compound	symmetry	theory	result
Y2Pt3GaSi4	#115	r2SCAN meta-GGA	field gradient Vzz (Y) 4.04 ×10²¹ V/m²; field gradient's asymmetry (Y) 0.36; field gradient Vzz (Ga) -7.28 ×10²¹ V/m²; field gradient's asymmetry (Ga) 0.00; quadrupole coupling size (Ga) 30.1 MHz; highest NQR line (Ga) 15.0 MHz
NiIrGa	#12	r2SCAN meta-GGA	field gradient Vzz (Ga) -2.96 ×10²¹ V/m²; field gradient's asymmetry (Ga) 0.08; quadrupole coupling size (Ga) 12.2 MHz; highest NQR line (Ga) 6.13 MHz
Ta3V7Si6	#189	r2SCAN meta-GGA	field gradient Vzz (Ta) 6.63 ×10²¹ V/m²; field gradient's asymmetry (Ta) 0.33; quadrupole coupling size (Ta) 508 MHz; highest NQR line (Ta) 108 MHz
CaPtAu2Ga4	R-3m	r2SCAN meta-GGA	field gradient Vzz (Ca) -0.90 ×10²¹ V/m²; field gradient's asymmetry (Ca) 0.00; quadrupole coupling size (Ca) 0.890 MHz; highest NQR line (Ca) 0.191 MHz
K4GeBr6	#128	r²SCAN+rVV10	field gradient Vzz (K) -1.23 ×10²¹ V/m²; field gradient's asymmetry (K) 0.54; quadrupole coupling size (K) 1.79 MHz; highest NQR line (K) 0.937 MHz; field gradient Vzz (Ge) -5.54 ×10²¹ V/m²; field gradient's asymmetry (Ge) 0.00
AgMnF4	#109	r²SCAN+U	field gradient Vzz (Ag) 7.73 ×10²¹ V/m²; field gradient's asymmetry (Ag) 0.10; field gradient Vzz (Mn) -0.74 ×10²¹ V/m²; field gradient's asymmetry (Mn) 0.84; quadrupole coupling size (Mn) 5.90 MHz; highest NQR line (Mn) 1.60 MHz
MoMn4Ir	F-43m	r2SCAN meta-GGA	field gradient Vzz (Mo) -5.69 ×10²¹ V/m²; field gradient's asymmetry (Mo) 0.00; quadrupole coupling size (Mo) 3.02 MHz; highest NQR line (Mo) 0.907 MHz; field gradient Vzz (Mn) -3.76 ×10²¹ V/m²; field gradient's asymmetry (Mn) 0.03
Sr2Pt3AuAl4	#115	r2SCAN meta-GGA	field gradient Vzz (Sr) 2.10 ×10²¹ V/m²; field gradient's asymmetry (Sr) 0.18; quadrupole coupling size (Sr) 15.5 MHz; highest NQR line (Sr) 2.58 MHz
CoMn2Se4	#12	r2SCAN meta-GGA	field gradient Vzz (Co) -0.41 ×10²¹ V/m²; field gradient's asymmetry (Co) 0.22; quadrupole coupling size (Co) 4.20 MHz; highest NQR line (Co) 0.896 MHz; field gradient Vzz (Mn) -0.70 ×10²¹ V/m²; field gradient's asymmetry (Mn) 0.10
NiCu5In2	#123	r2SCAN meta-GGA	field gradient Vzz (Ni) -2.83 ×10²¹ V/m²; field gradient's asymmetry (Ni) 0.00; quadrupole coupling size (Ni) 11.1 MHz; highest NQR line (Ni) 5.55 MHz
La2Ru3Si5	#72	r2SCAN meta-GGA	field gradient Vzz (La) 3.70 ×10²¹ V/m²; field gradient's asymmetry (La) 0.87; quadrupole coupling size (La) 18.5 MHz; highest NQR line (La) 3.63 MHz
Mg5AuGa2	#55	r2SCAN meta-GGA	field gradient Vzz (Ga) 5.43 ×10²¹ V/m²; field gradient's asymmetry (Ga) 0.44; quadrupole coupling size (Ga) 22.4 MHz; highest NQR line (Ga) 11.6 MHz
Sr3CaZn8	R3m	r2SCAN meta-GGA	field gradient Vzz (Ca) 0.08 ×10²¹ V/m²; field gradient's asymmetry (Ca) 0.00; quadrupole coupling size (Ca) 0.080 MHz; highest NQR line (Ca) 0.017 MHz
Na2ZnSnO4	#10	r2SCAN meta-GGA	field gradient Vzz (Zn) 4.01 ×10²¹ V/m²; field gradient's asymmetry (Zn) 0.22; quadrupole coupling size (Zn) 11.8 MHz; highest NQR line (Zn) 3.51 MHz; field gradient Vzz (Sn) -10.6 ×10²¹ V/m²; field gradient's asymmetry (Sn) 0.61
YCo4B	#191	r2SCAN meta-GGA	field gradient Vzz (B) -0.49 ×10²¹ V/m²; field gradient's asymmetry (B) 0.46; quadrupole coupling size (B) 0.477 MHz; highest NQR line (B) 0.246 MHz
Li6TeO6	R-3	r2SCAN meta-GGA	field gradient Vzz (O) 10.6 ×10²¹ V/m²; field gradient's asymmetry (O) 0.10; quadrupole coupling size (O) 6.53 MHz; highest NQR line (O) 1.96 MHz
MgHf4Se8	#12	r2SCAN meta-GGA	field gradient Vzz (Mg) -0.70 ×10²¹ V/m²; field gradient's asymmetry (Mg) 0.04; quadrupole coupling size (Mg) 3.37 MHz; highest NQR line (Mg) 1.01 MHz
LiUSn2S5	#36	r²SCAN+rVV10	field gradient Vzz (Li) -0.121 ×10²¹ V/m²; field gradient's asymmetry (Li) 0.62; quadrupole coupling size (Li) 0.117 MHz; highest NQR line (Li) 0.062 MHz
Ti4InAl	#12	r2SCAN meta-GGA	field gradient Vzz (In) 14.1 ×10²¹ V/m²; field gradient's asymmetry (In) 0.15; quadrupole coupling size (In) 264 MHz; highest NQR line (In) 43.9 MHz; field gradient Vzz (Al) 2.15 ×10²¹ V/m²; field gradient's asymmetry (Al) 0.23
La12In3Bi	#123	r2SCAN meta-GGA	field gradient Vzz (Bi) 0.50 ×10²¹ V/m²; field gradient's asymmetry (Bi) 0.00; quadrupole coupling size (Bi) 5.10 MHz; highest NQR line (Bi) 0.850 MHz
YCrTiO6	#9	r²SCAN+U	field gradient Vzz (Y) 3.88 ×10²¹ V/m²; field gradient's asymmetry (Y) 0.95; field gradient Vzz (Cr) 9.23 ×10²¹ V/m²; field gradient's asymmetry (Cr) 0.12; quadrupole coupling size (Cr) 33.5 MHz; highest NQR line (Cr) 16.8 MHz
Cs2NaRhCl6	#225	r²SCAN+rVV10	field gradient Vzz (Cs) 0.00 ×10²¹ V/m²; field gradient Vzz (Na) 0.00 ×10²¹ V/m²; field gradient Vzz (Rh) 0.00 ×10²¹ V/m²; field gradient Vzz (Cl) 19.6 ×10²¹ V/m²; field gradient's asymmetry (Cl) 0.00; quadrupole coupling size (Cl) 38.8 MHz
NaAl(CO3)(OH)2 (sodium aluminum hydroxycarbonate)	#74	r2SCAN meta-GGA	field gradient Vzz (C) 2.87 ×10²¹ V/m²; field gradient's asymmetry (C) 0.46
2H-tungsten(IV) sulfide	#194	r²SCAN+rVV10	field gradient Vzz (W) -17.6 ×10²¹ V/m²; field gradient's asymmetry (W) 0.00; field gradient Vzz (S) -4.83 ×10²¹ V/m²; field gradient's asymmetry (S) 0.00; quadrupole coupling size (S) 8.11 MHz; highest NQR line (S) 4.05 MHz
LaEuGa3O7	Cmm2	r2SCAN meta-GGA	field gradient Vzz (La) -20.2 ×10²¹ V/m²; field gradient's asymmetry (La) 0.03; quadrupole coupling size (La) 100 MHz; highest NQR line (La) 21.5 MHz; field gradient Vzz (Eu) -17.8 ×10²¹ V/m²; field gradient's asymmetry (Eu) 0.24
MgZr3N	Pmmm	r2SCAN meta-GGA	field gradient Vzz (Mg) 1.59 ×10²¹ V/m²; field gradient's asymmetry (Mg) 0.32; quadrupole coupling size (Mg) 7.63 MHz; highest NQR line (Mg) 2.24 MHz; field gradient Vzz (N) -1.89 ×10²¹ V/m²; field gradient's asymmetry (N) 0.32
MgCrP2O7	#14	r²SCAN+U	field gradient Vzz (Mg) 2.43 ×10²¹ V/m²; field gradient's asymmetry (Mg) 0.27; quadrupole coupling size (Mg) 11.7 MHz; highest NQR line (Mg) 3.46 MHz; field gradient Vzz (Cr) -5.64 ×10²¹ V/m²; field gradient's asymmetry (Cr) 0.49
NaCaNi	P-3m1	r2SCAN meta-GGA	field gradient Vzz (Na) 0.17 ×10²¹ V/m²; field gradient's asymmetry (Na) 0.00; quadrupole coupling size (Na) 0.426 MHz; highest NQR line (Na) 0.213 MHz; field gradient Vzz (Ca) -0.33 ×10²¹ V/m²; field gradient's asymmetry (Ca) 0.00
filled skutterudite NdOs4P12	-	r2SCAN meta-GGA	field gradient Vzz (Nd) 0.00 ×10²¹ V/m²; field gradient Vzz (P) -5.67 ×10²¹ V/m²; field gradient's asymmetry (P) 0.59
spinel Ni2CoS4	-	r2SCAN meta-GGA	field gradient Vzz (Ni) -1.99 ×10²¹ V/m²; field gradient's asymmetry (Ni) 0.00; quadrupole coupling size (Ni) 7.78 MHz; highest NQR line (Ni) 3.89 MHz; field gradient Vzz (Co) 0.00 ×10²¹ V/m²; field gradient Vzz (S) -0.55 ×10²¹ V/m²
ScTi2Pt9	#123	r2SCAN meta-GGA	field gradient Vzz (Sc) 0.44 ×10²¹ V/m²; field gradient's asymmetry (Sc) 0.00; quadrupole coupling size (Sc) 2.32 MHz; highest NQR line (Sc) 0.496 MHz; field gradient Vzz (Ti) -0.23 ×10²¹ V/m²; field gradient's asymmetry (Ti) 0.00
LaEuGe2O7	C2	r2SCAN meta-GGA	field gradient Vzz (La) 21.0 ×10²¹ V/m²; field gradient's asymmetry (La) 0.73; quadrupole coupling size (La) 105 MHz; highest NQR line (La) 21.2 MHz; field gradient Vzz (Ge) 6.66 ×10²¹ V/m²; field gradient's asymmetry (Ge) 0.21